First-principles data

DFT (r2SCAN) run on FeTe₈S₇O₃₂ (P1) (remark: the magnetic order is undecided) finished: net spin moment = 0.08 μB/atom